Computed values

RuIrNiAl3 (space group P3m1, No. 156) was studied in DFT (PBEsol), where its min. optical phonon freq. at Γ (imag. as negative) equals 155.4 cm-1, its phonon-induced electrical resistivity parallel to the basal plane at 300 K equals 9.038 micro-ohm cm, its phonon-limited resistivity along the c axis at 300 K equals 8.539 micro-ohm cm, its λ_ep equals 0.210 and its electron MFP at 300 K equals 25.72 nm.